TaW6 in I4/mmm, no. 139, (1 0 0) slab, 4.8 Å thick layer
functional: r²SCAN
density of states within about 0.2 eV of the Fermi energy: 1.021 states/eV per atom

Mg4Co3IrSn4 in I-42m, no. 121
functional: LDA
remark: doubtful: it includes the strain energy of another functional's geometry
formation energy from the elements: -0.23 eV/atom

MgLa2Pt3Sn4 in C222, no. 21, substitutional zinc on the tin site (Zn(Sn)) (site 3 of 3), 1/12 substitution
functional: PBEsol
remark: doubtful
substitution energy: 0.87 eV

La2Ni2O5 in C2/c, no. 15, substitutional chlorine on the oxygen site (Cl(O)) (4-fold site), 1/20 substitution
functional: PBEsol
remark: doubtful: the moment doesn't fit the electron count, so bands are partly filled on this k-mesh
density of states within about 0.4 eV of the Fermi energy: 0.268 states/eV per atom
degree of spin polarisation around EF: -40.23 %
net magnetic moment of the simulation cell (spin only): 4.763 μ_B
maximum local spin moment: 0.942 μ_B

cesium magnesium iodide in P6_3/mmc, no. 194, (10-10) slab, 7.0 Å thick layer
functional: sX-LDA
remark: doubtful: it includes the strain energy of another functional's geometry
surface energy γ: 0.09 J m-2

Sc4C2SbAs in Amm2, no. 38
functional: PBEsol
lattice parameter a: 13.64 Å
length of lattice vector b: 3.368 Å
c-axis length: 5.817 Å
ρ: 4.977 g/cm3
mean nearest-neighbour (NN) spacing: 2.442 Å
mean As–neighbor distance (6 nearest neighbors): 2.801 Å

WCo2Ni in I4/mmm, no. 139
functional: PBEsol
remark: without LO-TO splitting
highest phonon wavenumber at q = 0 (without LO–TO splitting): 255 cm^-1

La2ScTiO6 in P2_1/c, no. 14
functional: HSE06
maximum local spin moment: 0.723 μ_B

Ga7N3SbAs3 in R3, no. 146
functional: PBEsol
formation energy from the elements: -0.19 eV/atom

BaScAuTe3 in Cmcm, no. 63, (1 1 0) slab, 8.3 Å thick layer
functional: HSE06
theoretical band gap: 1.59 eV

RhTeBr, sheet
functional: HSE06
valence band maximum below the vacuum level: 6.26 eV

Cs2MgSnTe4 in I-42m
functional: r²SCAN
me*: 0.53 m0

TiCo2Al2, slab cut parallel to the (100) plane, approximately 11 Å thick
functional: HSE06
theoretical band gap: 0.00 eV

RuCo2Ni3Al6 in Pmm2, no. 25
functional: HISS
V/N: 12.0 Å3/atom

Zr3S in I-4, (100) surface, 10.7 Å film
functional: LDA
work function φ: 3.68 eV

PdGeSe3 in C2/m, no. 12, substitutional antimony on the selenium site (Sb(Se)) (site 1 of 3), 1/18 substitution
functional: r²SCAN+rVV10
lattice parameter a: 14.63 Å
length of lattice vector b: 3.670 Å
c-axis length: 9.475 Å
doped-site bond distance d_avg, averaged over the 2 nearest neighbours: 2.613 Å
relative change in volume per atom: 0.605 %

paramelaconite (Cu4O3), substitutional bromine on the oxygen site (Br(O)) (site 1 of 2), 1/12 substitution
functional: PBEsol
remark: doubtful: it relaxed to a cell whose proportions differ from the given one's by over 8%
density of states within about 0.4 eV of the Fermi energy: 0.485 states/eV per atom
degree of spin polarisation around EF: -2.49 %
net magnetic moment of the simulation cell (spin only): 0.890 μ_B
maximum local spin moment: 0.267 μ_B

Zr4ZnGa in P4/mcc, neutral Zr vacancy, 24-atom cell
functional: r²SCAN
density of states within about 0.4 eV of the Fermi energy: 1.024 states/eV per atom

Ir8Cu in I4/mmm, no. 139, (1 1 0) slab, 11.4 Å thick layer
functional: PET-OMAD-S (machine-learned potential)
surface energy γ: 3.05 J m-2

K3F2Br in Immm, Te substituting for Br, 1 in 5
functional: PBEsol
net magnetic moment of the simulation cell (spin only): 1 μ_B

Sc2CoNiGa10 in P4/mmm
functional: PBEsol
density of states within about 0.4 eV of the Fermi energy: 0.333 states/eV per atom

NiC4N6 in P42/mnm, Ga substituting for Ni, 1 in 4
functional: N12
remark: doubtful: it includes the strain energy of another functional's geometry
substitution energy: -1.77 eV

AuAsS4 in P-1, no. 2, neutral antisite gold on the sulfur sublattice (Au(S)) (site 3 of 4), 36-atom simulation cell
functional: r²SCAN+D3(BJ)
net magnetic moment of the simulation cell (spin only): 1 μ_B
maximum local spin moment: 0.189 μ_B

MgFe2 in P6_3/mmc, no. 194, (10-10) slab, 4.1 Å thick layer
functional: WC
net spin moment: 1.69 μ_B/atom

Zr6MoAg in C2/m, no. 12, substitutional rhenium on the molybdenum site (Re(Mo)), 1/4 substitution
functional: r²SCAN+SOC
remark: doubtful: it includes the strain energy of another functional's geometry
substitution energy: -0.59 eV

SnPt3S2Se6 in Pm, no. 6, freestanding sheet, 1 ML
functional: r²SCAN+D3(BJ)+SOC
remark: doubtful
valence band maximum below the vacuum level: 5.86 eV

MgGaAlO4 in Cm, no. 8, substitutional lead on the aluminum site (Pb(Al)) (6-fold site), 1/8 substitution
functional: HSE06
theoretical maximum bandgap in the neighbourhood of the Fermi energy: 2.292 eV
theoretical HOMO-LUMO gap: 0.971 eV
net magnetic moment of the simulation cell (spin only): 1 μ_B
maximum local spin moment: 0.200 μ_B

RaCoN3 in C2/m, no. 12
functional: r²SCAN
lattice parameter a: 11.45 Å
length of lattice vector b: 4.510 Å
c-axis length: 7.800 Å
ρ: 5.494 g/cm3
mean nearest-neighbour (NN) spacing: 1.730 Å
conventional-cell β: 101.1 deg

Hf2TiVTa4Ge4 in Amm2, no. 38
functional: MS2
remark: doubtful: it includes the strain energy of another functional's geometry
formation energy from the elements: -0.46 eV/atom

SrLaRh2N2 in P-4m2, neutral Sr vacancy, 24-atom cell, from the pure elements
functional: r²SCAN
remark: doubtful
E_form: 4.11 eV

AuCu2Zn in P4/mmm, no. 123, substitutional gallium on the zinc site (Ga(Zn)), 1/8 substitution
functional: HSE06
density of states within about 0.4 eV of the Fermi energy: 0.244 states/eV per atom

cubic perovskite BaNbO3 in Pm-3m, no. 221, substitutional titanium on the niobium site (Ti(Nb)), with 12.5% titanium
functional: HSE06
density of states within about 0.4 eV of the Fermi energy: 0.226 states/eV per atom